Calculations on a Zn atom (bonded to 4 O at 1.87 to 2.27 Å; 0.8 Å into the amorphous InGaZnO4 from the interface) in a stack of atomistic model 2 of the all-amorphous SiO₂-on-InGaZnO₄ stack with HSE06 hybrid DFT (remark: one small model of the interface) yield a ground-state IAO charge of Zn of 1.52 e.

With HSE06 hybrid DFT, we obtain for a Zn atom (bonded to 4 O at 1.85 to 2.10 Å; 2.1 Å from the defect's centre; 1.4 Å into the amorphous HfO2 from the interface) at an O vacancy with added 2 F (charge 0; 0.8 Å into the amorphous HfO2 from the interface) in a stack of all-amorphous HfO₂-on-InGaZnO₄ stack (remark: one small model of the interface; includes a wider rearrangement of the stack; atoms move off their sites) a ground-state IAO charge of Zn of 1.52 e.